CuSbSn (R-3m) by PET-OMat-S (machine-learned potential) (remark: doubtful: it relaxed to a cell whose proportions differ from the given one's by over 8%) => volume 23 Å³/atom